DFT results

Ba2HTeF (I-4m2)
functional: r2SCAN+rVV10
in-plane (ab) electron effective mass: 0.88 m0
electron effective mass along the c axis: 0.44 m0

RbMnPO4 (P2_1)
functional: r2SCAN+U
effective mass mn* for electrons 19° away from [10−1]: 0.52 m0
conduction-band effective mass normal to that direction: 0.50 m0